Computed values

- Br occupying a single Si vacancy 4.2 Å below the MnP-type RhSi(011) surface with Si termination, axes b < a < c: rev-vdW-DF2 (remark: a whole plane shifted sideways, so it may depend on the slab's size) vertical offset of Br above the highest atoms of the clean substrate -4.16 angstrom, deviation of the bromine atom from the regular lattice position 0.28 angstrom, distance from the bromine atom to its nearest rhodium neighbor 2.54 angstrom, distance from the bromine atom to its nearest silicon neighbor 2.90 angstrom, AIM atomic charge q_Br -0.20 e, Δr_max (host atoms) 0.46 angstrom
- Br in place of one Ir atom 4.6 Å below the stepped Ir(211) surface: rev-vdW-DF2 vertical offset of Br above the highest atoms of the clean substrate -4.29 angstrom, deviation of the bromine atom from the regular lattice position 0.30 angstrom, distance from the bromine atom to its nearest iridium neighbor 2.55 angstrom, AIM atomic charge q_Br 0.04 e, Δr_max (host atoms) 0.10 angstrom
- one Br-for-Si substitution 5.1 Å deep in PtSi(011) with Si termination, axes b < a < c: rev-vdW-DF2 vertical offset of Br above the highest atoms of the clean substrate -5.02 angstrom, deviation of the bromine atom from the regular lattice position 0.37 angstrom, distance from the bromine atom to its nearest platinum neighbor 2.62 angstrom, distance from the bromine atom to its nearest silicon neighbor 3.17 angstrom, AIM atomic charge q_Br -0.17 e, Δr_max (host atoms) 0.74 angstrom
- Br_Al defect 4.9 Å beneath the Al/Sc-terminated (111) surface of Al3Sc: rev-vdW-DF2 vertical offset of Br above the highest atoms of the clean substrate -4.74 angstrom, deviation of the bromine atom from the regular lattice position 0.26 angstrom, distance from the bromine atom to its nearest scandium neighbor 2.79 angstrom, distance from the bromine atom to its nearest aluminum neighbor 2.94 angstrom, AIM atomic charge q_Br -0.94 e, Δr_max (host atoms) 0.29 angstrom
- single bromine solute atom on a substitutional site 1.8 Å below the (100) surface of copper: rev-vdW-DF2 (remark: metastable, as the impurity lies over 1 eV lower away from the site) vertical offset of Br above the highest atoms of the clean substrate -1.60 angstrom, deviation of the bromine atom from the regular lattice position 0.15 angstrom, distance from the bromine atom to its nearest copper neighbor 2.61 angstrom, AIM atomic charge q_Br -0.38 e, Δr_max (host atoms) 0.28 angstrom
- single bromine solute atom on a substitutional site 4.2 Å below the (0001) surface of ruthenium: rev-vdW-DF2 vertical offset of Br above the highest atoms of the clean substrate -4.38 angstrom, deviation of the bromine atom from the regular lattice position 0.18 angstrom, distance from the bromine atom to its nearest ruthenium neighbor 2.58 angstrom, AIM atomic charge q_Br -0.23 e, Δr_max (host atoms) 0.10 angstrom
- one Br-for-Al substitution 5.3 Å deep in Al3Ta(110) with Al termination: rev-vdW-DF2 vertical offset of Br above the highest atoms of the clean substrate -5.25 angstrom, deviation of the bromine atom from the regular lattice position 0.09 angstrom, distance from the bromine atom to its nearest aluminum neighbor 2.81 angstrom, distance from the bromine atom to its nearest tantalum neighbor 2.83 angstrom, AIM atomic charge q_Br -0.87 e, Δr_max (host atoms) 0.20 angstrom
- (112) slab of tetragonal MoSi2 with one Br atom substituted at the Mo site 5.0 Å below its Si-terminated surface: rev-vdW-DF2 (remark: metastable, as a structure with a displaced host atom lies lower) vertical offset of Br above the highest atoms of the clean substrate -4.86 angstrom, deviation of the bromine atom from the regular lattice position 0.74 angstrom, distance from the bromine atom to its nearest silicon neighbor 2.40 angstrom, distance from the bromine atom to its nearest molybdenum neighbor 2.63 angstrom, AIM atomic charge q_Br -0.74 e, Δr_max (host atoms) 0.38 angstrom
- Br in place of one Si atom 4.2 Å below the Si-terminated TaSi2(10-12) surface: rev-vdW-DF2 vertical offset of Br above the highest atoms of the clean substrate -4.14 angstrom, deviation of the bromine atom from the regular lattice position 0.04 angstrom, distance from the bromine atom to its nearest tantalum neighbor 2.59 angstrom, distance from the bromine atom to its nearest silicon neighbor 2.78 angstrom, AIM atomic charge q_Br -0.66 e, Δr_max (host atoms) 0.26 angstrom
- single bromine solute atom on a substitutional site 4.6 Å below the (100) surface of molybdenum: rev-vdW-DF2 vertical offset of Br above the highest atoms of the clean substrate -4.47 angstrom, deviation of the bromine atom from the regular lattice position 0.13 angstrom, distance from the bromine atom to its nearest molybdenum neighbor 2.65 angstrom, AIM atomic charge q_Br -0.62 e, Δr_max (host atoms) 0.09 angstrom